First-principles data

[PBEsol+SOC] cubic SnCoAu₂ (F4̄3m): magnetization M = 0.33 μB/atom